## the reaction Rh(cod)(Cp)* → Rh(cod)* + (Cp)* on Rh(111) precovered with 1.3 (Cp) per nm², 1.57 nm² cell, cod: 1,5-cyclooctadiene
rev-vdW-DF2 results
remark: this method missed its lab check on clean surfaces' barriers; the path may rise further; only an estimate, as no saddle converged
barrier height from the adsorbed reactant to the transition state: 0.57 eV

## CH₃CH₂I* → C₂H₅* + I* on Ir(111) already carrying 2.9 × 10¹⁴ PF₃/cm², periodic surface cell of 1.03 square nanometres
rev-vdW-DF2 results
remark: this method missed its lab check on clean surfaces' barriers
barrier height from the adsorbed reactant to the transition state: 0.65 eV
reverse reaction barrier with respect to separately adsorbed products: 1.83 eV
coverage-induced shift of the transition-state energy from its clean-surface value, both relative to the gas phase: 0.37 eV

## HCOOH* → HCOO* + H* on Ru(101̄5) already carrying 8.9 × 10¹⁴ CO/cm², periodic surface cell of 1.35 square nanometres
rev-vdW-DF2 results
remark: this method missed its lab check on clean surfaces' barriers; the layer rearranges into a higher form than its reference, and a lower one may exist; the search may have missed a lower arrangement of the layer
barrier height from the adsorbed reactant to the transition state: 0.54 eV

## reaction MoCp(CO)(NO)* → MoCp(NO)* + CO* on Mo(321)
rev-vdW-DF2 results
remark: this method missed its lab check
barrier height from the adsorbed reactant to the transition state: 0.58 eV